Q: What does HSE06 give for the (0001) face of Ba₆Sr₈Ca (space group No. 148) (8.5 Å slab)?
A: The E_vac − EF is 2.55 eV.

Q: What does GGA-PBEsol give for the (001) face of Y₂ZrAs₃ (space group No. 139) (16.8 Å slab)?
A: The E_vac − EF is 3.41 eV.

Q: What does GGA-PBEsol give for a (100)-oriented slab of CaCo₂Si₂ (thickness ≈ 10 Å)?
A: The E_vac − EF is 4.17 eV.

Task: estimate the BEEF-vdW result for the (101̄0) face of Ru₃Ir₂Co (space group No. 164) (4.6 Å slab).
Answer: E_vac − EF 5.05 eV

Task: estimate the HISS result for the (110) face of ScHfRhCo (space group No. 216) (8.9 Å slab).
Answer: E_vac − EF 4.13 eV

Task: estimate the PBEsol+D3(BJ) result for the (100) surface of MgGa2Al2 (space group I4/mmm) (8.2 Å film).
Answer: E_vac − EF 4.35 eV

Q: What does TASK give for an I_{Se} center (2-fold site) in a sheet of SbGaSe₂Te (substituted fraction x = 1/8) (remark: doubtful)?
A: The E_vac − EF is 4.78 eV.

Task: estimate the MS0 result for a (101̄0)-oriented slab of CuIn (approx. thickness 11 Å, Au instead of the outermost In).
Answer: E_vac − EF 4.65 eV